crystal	space group	system	method	result	experimental value
ordered CdTe0.2Se0.8(11-21) surface	P3m1, trigonal	-	DFT (r2SCAN)	surface formation energy 0.3 J/m^2	-
CaNi3Zn2(1 3 0) surface	Cmmm, orthorhombic	NSP calculation	DFT (r2SCAN)	WF 3.9 eV	-
BaSbF5(0 1 0) surface	Pbcm, orthorhombic	-	DFT (r2SCAN)	ionization energy 7.0 eV	-
CaFeAs2O7	P21/c	-	r2SCAN+U	volume per atom 14 Å3/atom	-
BiInS2(1 1 1) surface	Cmcm, orthorhombic	-	DFT (r2SCAN)	surface formation energy 0.2 J/m^2	-
titanium(II) sulfide (TiS)	P-6m2, hexagonal	-	DFT (r2SCAN)	formation energy per atom -1.7 eV/atom	TiS (P63/mmc): formation enthalpy -65 kcal/mol (298 K)
C6H3O4N2Cl	P21/c, monoclinic	-	r2SCAN+rVV10	net spin moment 0.0 μB/atom	-
BiInSeS2	P21/m, monoclinic	-	hybrid DFT (HSE06)	calculated min. direct gap 2.01 eV; calculated SOC-corrected band gap 1.28 eV	-